DFT results

DFT (r2SCAN) run on MoW₂ (No. 12) finished: unscreened intraband plasma energy = 7.46 eV, lowest plasmon energy ħω_pl = 10.58 eV, percentage of solar radiation absorbed by an opaque slab = 37 %, VLT (10 nm film) = 16 %, hyperbolic bandwidth = 0.00 eV, average interband dielectric loss factor ε″ over the 800–2500 nm band = 21
DFT (r2SCAN) run on Sr3Pd4In2 (C2/m) finished: unscreened intraband plasma energy = 4.27 eV, unscreened plasma energy (minimum over polarisation directions) = 2.65 eV, lowest plasmon energy ħω_pl = 6.54 eV, Q_LSP (−ε′/ε″) at 633 nm = 0.65, percentage of solar radiation absorbed by an opaque slab = 37 %, VLT (10 nm film) = 47 %
DFT (r2SCAN) run on YPd2Bi (Pmmn) finished: unscreened intraband plasma energy = 2.30 eV, unscreened plasma energy (minimum over polarisation directions) = 2.02 eV, lowest plasmon energy ħω_pl = 11.99 eV, Q_LSP (−ε′/ε″) at 633 nm = 0.24, percentage of solar radiation absorbed by an opaque slab = 46 %, VLT (10 nm film) = 32 %
DFT (r2SCAN) run on GdRh₃Si₂ (No. 191) finished: unscreened intraband plasma energy = 4.97 eV, unscreened plasma energy (minimum over polarisation directions) = 2.80 eV, lowest plasmon energy ħω_pl = 18.88 eV, Q_LSP (−ε′/ε″) at 633 nm = 0.00, percentage of solar radiation absorbed by an opaque slab = 39 %, VLT (10 nm film) = 27 %